At the r²SCAN level, tetragonal Na$_4$Cs$_4$Po$_3$Te (space group I4mm, tetragonal) shows a calculated band-gap energy of 2.05 eV.
According to LDA, TiNiGe (space group F-43m) (on the lattice of TiNiSn) has a calculated band-gap energy of 0.58 eV.
According to vdW-DF3-opt1, Mg2CuIn (space group Cmmm) has a calculated band-gap energy of 0.00 eV.
At the HSE level, hexagonal CdMgBa (space group P-6m2, hexagonal) (in the BaMgAg lattice) shows a calculated band-gap energy of 0.00 eV.
At the HSE12s level, HfSSe (space group P3m1) (+1% biaxial strain in the (0001) plane) shows a calculated band-gap energy of 1.20 eV.
According to HSE, tetragonal AlGaOs (space group I4mm, tetragonal) has a calculated band-gap energy of 0.78 eV.
At the PBEsol+SOC level, Zn2AlBiO6 (space group R3) shows a calculated band-gap energy of 0.94 eV.
When PdSrGe3 (I4mm) is measured, the band gap is 0 eV (BaNiSn3 type, a metal, no gap). According to HSE, tetragonal PdSrGe$_3$ (space group I4mm, tetragonal) has a calculated band-gap energy of 0.00 eV.
According to evGW@r2SCAN, Ba2InO3Br (space group P4/nmm) has a calculated band-gap energy of 3.65 eV.
At the PBEsol+SOC level, monoclinic PbSnGe$_3$Si$_3$ (space group Pm, monoclinic) (biaxially strained by +1% in the (001) plane) shows a calculated band-gap energy of 0.00 eV.
At the HSEsol level, tetragonal GaZnZr$_4$ (space group I422, tetragonal) shows a calculated band-gap energy of 0.00 eV.
According to HSE, tetragonal AlCd$_2$KSe$_4$ (space group I-4, tetragonal) (under 2 GPa pressure) has a calculated band-gap energy of 2.03 eV.